DFT results

Formula & Space group & Case & Method & Remark & Result \\
\hline
Mn$_{2}$BiO$_{6}$ & P$\bar{3}$1m & neutral Va$_{\mathrm{O}}$ & r2SCAN & - & change in net spin moment caused by a single vacancy 0.87 μ_B \\
La2CuSi2 & Cmcm & - & PBEsol & - & volume 22.2 A^3/atom \\
brownmillerite In$_{2}$Sr$_{2}$O$_{5}$ & - & - & r2SCAN & - & E$_{f}$ -2.36 eV per atom \\
scheelite ZrGeO$_{4}$ & - & - & r2SCAN & - & calculated E$_{gap}$ 4.59 eV \\
PtAcSb (210) & F$\bar{4}$3m & - & r2SCAN & perhaps lowered by a distortion & surface energy 0.76 J m⁻² \\
Ge$_6$Nd$_2$Rh & Amm2, #38 & - & r2SCAN & - & volumetric mass density 7.25 g/cc; energy above the convex hull of competing phases 81 meV per atom; D(E$_{F}$) 0.37 per eV per atom \\
Si: silicon with 1 Al added and 3 Si removed, in charge state +1, structure 464ad7 & - & - & PBEsol & - & E − E$_{start}$ -0.54 eV \\
Sr2Zn2O2SeS & P3m1 & - & r2SCAN & - & volumetric mass density 4.68 g/cc; energy above the convex hull of competing phases 3 meV per atom; cohesion energy 4.24 eV per atom \\